DFT results

* BaMnF4 in Cmc21, double counting: following, kelvin: 600: PBEsol+DMFT at 600 K magnetic-ion contribution to the states at the poorer edge of the DMFT gap (0 if there is no gap or a wide band sets it) 0.0 %, DMFT average long-lived local moment per Mn atom 4.9 μB
* Y5Zr3Ni16As12 in P-62m: PBEsol+DMFT at 600 K with a fixed double counting magnetic-ion contribution to the states at the poorer edge of the DMFT gap (0 if there is no gap or a wide band sets it) 0.0 %
* CsCl-type MnNi, double counting: fixed, kelvin: 1200: PBEsol+DMFT at 1200 K with a fixed double counting magnetic-ion contribution to the states at the poorer edge of the DMFT gap (0 if there is no gap or a wide band sets it) 0.0 %
* orthorhombic HfTi2Cr3Ge3 in Pnma, #62: PBEsol+DMFT at 600 K with a fixed double counting magnetic-ion contribution to the states at the poorer edge of the DMFT gap (0 if there is no gap or a wide band sets it) 0.0 %
* tetragonal CaCoGe in P4/nmm, #129, double counting: fixed, kelvin: 600: PBEsol+DMFT at 600 K with a fixed double counting magnetic-ion contribution to the states at the poorer edge of the DMFT gap (0 if there is no gap or a wide band sets it) 0.0 %
* rhombohedral CrCl3, double counting: following, kelvin: 600: PBEsol+DMFT at 600 K magnetic-ion contribution to the states at the poorer edge of the DMFT gap (0 if there is no gap or a wide band sets it) 66 %, DMFT average long-lived local moment per Cr atom 3.0 μB
* γ-MnO2 in C2/m, #12, double counting: following, kelvin: 600: PBEsol+DMFT at 600 K magnetic-ion contribution to the states at the poorer edge of the DMFT gap (0 if there is no gap or a wide band sets it) 54 %
* trigonal Co2Cu in P-3m1, #164, double counting: fixed, kelvin: 600: PBEsol+DMFT at 600 K with a fixed double counting magnetic-ion contribution to the states at the poorer edge of the DMFT gap (0 if there is no gap or a wide band sets it) 0.0 %